formula; symmetry; case; theory; remark; result
pseudomorphic Si0.5Ge0.5 on Si(001); -; "Si atom (bonded to 2 Si at 2.37 to 2.49 Å and 1 Ge at 2.44 Å; 1.9 Å from the defect's centre; 3.6 Å into the Si0.5Ge0.5 from the interface) at a Si vacancy (charge -2; 4.9 Å into the Si0.5Ge0.5 from the interface) in a stack"; PBEsol ΔSCF on HSE06 geometries; "atoms' shifts narrowly missed their lab check; one small model of the interface; the frozen core made Si's shifts 12% too large in test molecules"; "Si 2p chemical shift relative to the same atom in the absence of the defect -0.28 eV; Si 2p core-level shift in the initial-state approximation, with respect to the same atom in the absence of the defect 0.11 eV; final-state component of the Si 2p CLS vs. the same atom in the defect-free cell -0.39 eV"
hydroxylated hexagonal La2O3(0001), with 10.0 OH per nm²; -; "O atom (in C4H13HfN2O; bonded to H and Hf; accepting an H bond from O) of the adsorbed product of the step O-Hf(NMe2)3* + H2O → O-Hf(NMe2)2(OH)* + HNMe2 (earlier: Hf(NMe2)4 binds at O-H and loses NMe2 as HNMe2), coverage 0.83 per nm²"; PBEsol ΔSCF on r2SCAN+rVV10 geometries; "not checked against measurements; one of several forms of this termination; the surface is metastable, as it has a lower form; the product may have lower forms; a little less sure, as it converged slowly"; ΔBE(O 1s) vs. gas-phase H2O (reference O bonded to 2 H) -5.50 eV
B4 zinc oxide; -; vacancy–Cu defect pair (V_O–Cu_Zn), charge 0, spin 1/2, about Cs symmetry, nucleus: Zn with 4 O at 1.96 to 2.00 Å, 3.22 Å from the atom with the most spin, mean of 2 alike; r2SCAN on HSE06 geometries; "this charge is never the stable one; the isotropic part lacks core polarization"; "a_iso(⁶⁷Zn) -2.65 MHz; ⁶⁷Zn anisotropic hyperfine constant b (A∥ = a + 2b) -0.59 MHz"
amorphous mixed oxide of indium, gallium and zinc in the atomic proportions 10:1:1; -; "In atom (bonded to 5 O; 2.58 Å from the defect) at interstitial H (charge +1; as a hydroxyl; nearest metals In at 2.6 Å, In at 2.6 Å, Zn at 2.7 Å, In at 2.8 Å and In at 3.3 Å)"; r2SCAN; "not checked against measurements; a learned potential made the glass; without the cell's charged background, about 0.2 eV higher per unit of positive charge; with the core hole its sign may differ"; "initial-state ΔBE(In 1s) vs. the In mean in the defect-free film 0.11 eV; defect-induced initial-state shift in the In 1s binding energy of the same atom 0.03 eV"
clean α-quartz SiO2(0001) terminated with Si–O–Si bridges; -; reaction ZrCl4 → ZrCl3* + Cl* (dissociative adsorption), computational cell spanning 1.44 nm^2; r2SCAN+rVV10; -; change in the slab's outward dipole per supercell on going from the initial surface to the saddle point -0.56 e Å
Si2Cl6 adsorbed on Si-terminated Mo3Si(110) precovered with 14.8 F per nm²; -; 1.35 nm² cell; r2SCAN+rVV10//rev-vdW-DF2; "the same calculation in rev-vdW-DF2 missed its lab check on clean surfaces; the surface itself rearranges; the layer rearranges into a lower form than its reference; may include a further rebuilding of the surface; it binds differently on the clean surface"; adsorption energy relative to that on the clean surface (positive = destabilized) 0.24 eV
diffusion of the pair of substitutional Cl and a vacancy on Si sites along the Σ11 (113)[1-10] symmetric tilt grain boundary in fluorite CoSi2; -; -; RPBE; not checked against measurements; defect formation energy at the boundary minus that of the same defect in bulk CoSi2 -2.07 eV
a rearranged form of bare C54-TiSi2(001), after adsorbing 7.7 F per nm²; -; 1.57 nm² cell; RPBE//r2SCAN+rVV10; a rebuilt layer, which a real surface needn't reach; "E_vac − E_F 4.75 eV; change in surface work function compared with the surface before modification 0.45 eV"
wurtzite gallium nitride; P63mc, no. 186; H–Mn defect pair (H_i–Mn_Ga), spin magnetic moments of 3 and 4 μB in charge states +2 and +1, respectively; DD-r2SCAN; "the pair isn't bound at some charges; such values missed their lab check"; "vertical optical emission energy, conduction band to defect, charge +2 before capture 2.59 eV; vertical optical ionization energy, hole to the valence band, initial charge state +2 1.10 eV"
gas-phase reaction Si(CH3)3(OH) + H2O → Si(CH3)2(OH)2 + CH4; -; -; ωB97X-D3(BJ); -; "length of the newly formed Si–O bond in the first product 1.66 Å; Mayer bond order (MBO) of the newly formed Si–O bond in the first product 1.21; charge on Si in the first product from Hirshfeld population analysis 0.48 e; H-C bond length in the second product (bond formed by the reaction) 1.10 Å; Mayer bond order of the second product's new hydrogen–carbon bond 1.00"
bare silicon (111) in the adatom and rest-atom (2×2) reconstruction; -; "surface Si atom (bonded to 3 Si, and to Cl of the adsorbate; 1.2 Å below the adsorbate-free surface's top heavy atom) beside reacted MoO2Cl2 (split into ClMoO2 (on Si) and Cl (on Si)), at a coverage of 0.65/nm²"; PBEsol ΔSCF on r2SCAN+rVV10 geometries; "its lab check passed, but had no case like this; the real surface's full reconstruction is left out; other products may be lower; less sure, as electrons probably drifted into a level that the hole pulls down"; "Si 2p3/2 core-level binding energy (CLBE, from the surface's pre-adsorption vacuum level, aligned to one measured peak) 105.00 eV; silicon 2p3/2 core-electron binding energy shift (ΔCEBE) from the same level in the substrate 0.77 eV"
ordered Ga0.875Al0.125As; F-43m, no. 216; substitutional Rh impurity at the Ga site (Rh_Ga), alloy with ordered site occupancy, 4a crystallographic site with 4 adjacent arsenic atoms, 2.46 Å away on average; HSE06; -; "d_NN(Rh–As) at q = -2 2.40 Å; off-center displacement of Rh (charge state -2) 0.12 Å"
borosilicate glass (BSG) with 4 B atoms per 15 Si atoms (Si30B8O72 cell); -; one He atom, lowest-energy interstitial site of one cell, centre 3.28 Å from the nearest pristine host atom, shortest contact with the host He···O 3.28 Å; rev-vdW-DF2 on r2SCAN+rVV10 geometries; "not checked against measurements; the glass is a bond-switching model"; solution energy (relative to the free gas, negative if bound) -0.06 eV
amorphous mixed oxide of indium, gallium and zinc in the atomic proportions 5:1:6; -; "O atom (bonded to 1 In, 1 Ga and 2 Zn; 3.53 Å from the defect) at an O vacancy holding two H (charge 0; as two H on metals; the missing O was bonded to 4 Zn; nearest metals Zn at 1.9 Å, Zn at 1.9 Å, Zn at 1.9 Å, Zn at 2.2 Å and Ga at 3.5 Å)"; r2SCAN; "such values missed their lab check; a learned potential made the glass"; "¹⁷O C_Q -3.86 MHz; asymmetry η_Q of the quadrupole coupling tensor 0.68"
amorphous InZnO_x (In/Zn = 1/1); -; "O atom (bonded to 3 In and 1 Zn; 2.45 Å from the defect) at interstitial H (charge -1; as H on metal; nearest metals Zn at 1.6 Å, Zn at 1.7 Å, In at 3.3 Å, Zn at 3.5 Å and In at 3.6 Å)"; LAK on r2SCAN geometries; "such values missed their lab check; a learned potential made the glass; usually not the lowest form at this charge"; ¹⁷O C_Q 1.31 MHz
hydroxylated m-HfO2(-111) surface (OH coverage: 2.3 nm⁻² terminal, 2.3 nm⁻² bridging); -; "band of the rock of CH3 bonded to Al and Hf (mixed with the rock of CH3 bonded to Al; 2 modes per cell) at the reacting site after the step O-H* + AlMe3 → O-AlMe2* + CH4, slab model with a cell area of 1.3 nm²"; PBEsol; "such values missed their lab check in r2SCAN+rVV10; the product may have lower forms"; harmonic freq. (intensity-weighted avg.) 572 cm^-1